formula & space group & system & method & remark & result \\
\hline
the gas-phase dissociative ionization e⁻ + SnMe2(SiH3) → SnMe(SiH3)⁺ (rearranged) + CH3 + 2 e⁻ & - & - & CCSD(T)//ωB97X-D3(BJ) & not checked against measurements & thermochemical reaction threshold ΔE(0 K) 8.94 eV \\
sapphire (Al2O3) & - & Pd_Al center, spin-polarized, total moment 1 μB at charge state -2 and 0 μB at charge state -3 & DFT-HSE06 & such energies were too low in their lab check & vertical defect-to-conduction-band transition energy, initial charge -3 3.06 eV; vertical emission energy for radiative hole capture at charge state -3 5.06 eV \\
reaction CuCl* + Al* → AlCl* + Cu* on Cu(111) & - & - & RPBE//rev-vdW-DF2 & this method puts whole depositions too far uphill & surface reaction energy ΔE, each adsorbate in its own cell -1.18 eV \\
iPrOH adsorbed on bare amorphous InGaZnO4 & - & coverage 0.86 per nm², intact & rev-vdW-DF2//r²SCAN+rVV10 & not checked against measurements; one small patch, and a learned potential made the glass & adsorption energy (negative if bound) -1.60 eV \\
TiO2 in its rutile form & - & (101) epi layer, fully strained to WO2, sp. gr. P1 & r²SCAN+rVV10 & not checked against measurements & strain-induced energy change ΔE from the zero-stress state 135.2 meV per formula unit; average in-plane stress σ_avg (> 0 for tension) 11.6 GPa; in-plane epitaxial strain applied through basal lattice constant a (positive for tension) 6.62 %; c-parameter misfit strain imposed on the film plane (+ tensile, − compressive) -6.06 % \\
Zr-alloyed SrTiO3 perovskite with 1 Zr on the Ti sublattice per 4 formula units & - & fully strained (001) epi film on SrVO3, SG P4, pc axes a ≤ b & r²SCAN+rVV10 & not checked against measurements; for one orientation of the dopants; omits the quantum motion that keeps real SrTiO3 non-polar; includes local shifts around the defects & avg. Ti polar shift ∥ a 0.000 Å; average polar displacement of Ti along b 0.000 Å; average polar displacement of Ti along c 0.129 Å \\
O vacancy holding two H in amorphous In-Ga-Zn oxide (In:Ga:Zn = 2:1:1) & - & 8 sites able to capture electrons sampled, E_F − E_CBM = 0 & DFT-HSE06 & a learned potential made the glass; not checked against measurements & fraction of sites with stable charge state +2 100 % \\
short-circuited W(110)/ZrO2(001)/W(110) capacitor with a polar Pca2_1 film & - & 6 cation planes thick, bcc W strained to fit the film, abrupt single-domain model, polarization counted from cubic fluorite, planes counted from the interface that the polarization points away from & r²SCAN+rVV10 & not checked against measurements & out-of-plane polar displacement of cations relative to anions in cation layer 2 0.29 Å; out-of-plane polar displacement of cations relative to anions in cation layer 3 0.31 Å; out-of-plane polar displacement of cations relative to anions in cation layer 4 0.31 Å; out-of-plane polar displacement of cations relative to anions in cation layer 5 0.31 Å \\
monoclinic HfO2 & P21/c & interstitial Hf, net spin 1 μB at charge +1 and 0 μB at charge 0, in a metastable form at charge +1 & DD-r²SCAN & the host also self-traps holes; such values missed their lab check & PL FWHM (0 K, hole capture, initial charge 0) 0.44 eV \\
elementary step CH2C(C)O* + * → CH2CO* + C* on Ru(10-15) & - & - & r²SCAN+rVV10//rev-vdW-DF2 & not checked against measurements & surface reaction energy ΔE, each adsorbate in its own cell 0.49 eV \\
solid Fe(tBu-amd)2 & - & molecular crystal, space group Aea2, 2 formula units per primitive cell & rev-vdW-DF2 & this method missed its lab check on differences between like compounds; melting and decomposition are ignored; this method overstates metal-organics' vapor pressures, on average over tenfold; a very soft mode may overstate the entropy and pressure; this functional's sublimation energies depend on the pseudopotentials & log10 of the vapor pressure in Pa at 25 °C -1.8; log10 of the vapor pressure in Pa at 50 °C -0.1; log10 of the vapor pressure in Pa at 100 °C 2.6; log10 of the vapor pressure in Pa at 150 °C 4.6; T_sub(P_vap = 1 Torr) 364 K \\
bond-breaking step that turns adsorbed CH3NCH2 into adsorbed CH2NCH2 plus hydrogen adatom on N/Ti-terminated TiN(100) & - & - & rev-vdW-DF2 & - & C–H distance in the transition state, breaking bond 1.81 Å; absolute value of the transition-state imaginary frequency, frozen slab 491 cm-1; net charge on the adsorbate at the saddle point (Bader partitioning) -0.98 e; ZPVE correction to the forward barrier height -0.18 eV \\
MoCl5 adsorbed on hydroxylated monoclinic ZrO2(-111), with 4.5 bridging OH per nm² & - & coverage 0.75 per nm², intact & ωB97M-V//r²SCAN+rVV10 & not checked against measurements; a bond of the surface opens & adsorption energy (negative if bound) -3.57 eV \\
wurtzite AlN doped with 27.1% Sc on the cation sites & - & biaxially strained (-1%) (0001) film, single Al35Sc13N48 SQS, coherent polarization reversal through the layered hexagonal phase & DFT-r2SCAN & - & P_sp (half the switching charge along c) 122.3 μC/cm² \\
gaseous GeMe2(CF3)⁻ & - & singlet, anion of: dimethyl(trifluoromethyl)germanium & ωB97X-D3(BJ) & - & Hirshfeld atomic charge of Ge -0.12 e; Hirshfeld partial charge on each Me ligand -0.25 e; net Hirshfeld charge on the CF3 ligand -0.37 e \\
reaction MoO2I2(g) + 2 N2H4(g) → Mo(s) + 2 H2(g) + 2 N2(g) + 2 H2O(g) + 2 I(g) & - & - & RPBE//rev-vdW-DF2 & this method missed its lab check, putting depositions too far uphill & ΔE_rxn (electronic) 2.09 eV; Δ_rG at 200 °C, p_i = 1 bar for every gas -1.40 eV; Δ_rG at 300 °C, p_i = 1 bar for every gas -2.00 eV; Δ_rG at 400 °C, p_i = 1 bar for every gas -2.61 eV \\
fcc Ir & Fm-3m & Ir-vacancy-assisted migration of Ir-site Mg, path: the lowest for long-range travel & RPBE & the same calculation in PBEsol missed its lab check & ΔV_m (> 0 if the migration barrier rises under compression) 3.5 Å3; minimum ∂E_m/∂ε_biax over orientations, (111) plane, tensile strain positive -146 meV/%; strain derivative of the migration barrier for biaxial strain in the (111) plane (tensile positive), maximum over orientations -72 meV/%; minimum strain derivative of the migration barrier over orientations, uniaxial stress along [100] (tensile strain positive) -181 meV/%; maximum strain derivative of the migration barrier over orientations, uniaxial stress along [100] (tensile strain positive) 62 meV/% \\
Si dangling bond (backed by two N and one O) with Sb in place of the Si near the interface of SiO2 on Si3N4 & - & z = 0.7 Å into amorphous Si3N4, with z = 0 at interface 2 & DFT-HSE06 & one site in one model; the glass itself may hold the carrier; this method missed its lab check & Fermi level above the amorphous Si3N4 VBM at which charge states -1 and -2 have equal formation energy 3.57 eV \\
In-doped monoclinic Hf0.5Zr0.5O2 (P21/c) with In on 18.8% of cation sites and charge-compensating vacancies on 4.69% of O sites & - & 0 GPa, Hf13Zr13In6O61 quasirandom supercell, single configuration & DFT-PBEsol & not checked against measurements; the polar phase is strongly distorted; a more distorted form of the stress-free polar phase is lower & total energy difference with respect to the polar Pca2_1 polymorph -55.1 meV per formula unit \\
wurtzite BeO & - & V_Be center, ground-state structure at each charge state q & DFT-HSE06 & not checked against measurements & (-1/-2) level relative to the valence band maximum 2.41 eV; ∂(ε(-1/-2) − E_VBM)/∂P 12 meV/GPa; ∂(E_CBM − ε(-1/-2))/∂P 38 meV/GPa \\
amorphous SiO2 on amorphous InGaZnO4 (model 2) & - & O atom (bonded to 1 H at 1.00 Å, 1 Zn at 1.87 Å and 1 In at 2.03 Å; bonded to the added H; 5.1 Å into the amorphous InGaZnO4 from the interface) at W on Ga's site with added H (charge +4; 5.9 Å into the amorphous InGaZnO4 from the interface) in a stack & PBEsol ΔSCF on HSE06 geometries & atoms' shifts narrowly missed their lab check; one small model of the interface; includes a wider rearrangement of the stack & core-level shift (CLS) of O 1s from its mean binding energy inside the pristine (defect-free) amorphous InGaZnO4 1.55 eV; initial-state contribution to the O 1s core-level shift relative to the mean line position inside defect-free amorphous InGaZnO4 0.89 eV; final-state term in ΔE_B(O 1s), taking the interior mean of the defect-free amorphous InGaZnO4 as zero 0.66 eV \\
GaMe3 adsorbed on bare α-MoO3(010) & - & associative (non-dissociative) adsorption at 0.77 nm⁻² & r²SCAN+rVV10 & the gap nearly closes, so it's sensitive to the cell and method; at best metastable, as a reacted form is lower in r2SCAN+rVV10 & length of the shortest adsorbate-to-surface Ga-O bond 2.20 Å; largest-magnitude change in Ga-C bond length on adsorption (signed) 0.026 Å \\
monoclinic (P21/c) HfO2 with C on 12.5% of the cation sites & - & stress-free, one quasi-random Hf28C4O64 cell & DFT-r2SCAN & - & mean strain-clamped static permittivity, electronic plus ionic 16.3; minimum principal static dielectric constant (clamped, constant strain) 14.3; middle eigenvalue of the static dielectric tensor at fixed strain 16.4; maximum principal static dielectric constant, strain-clamped 18.1 \\
N2H4 adsorbed on W(110) & - & - & rev-vdW-DF2 & - & d(N_ads–W_surf), shortest 2.29 Å; N-H bond length of the adsorbed species 1.03 Å; r(N–N) within the adsorbate 1.47 Å \\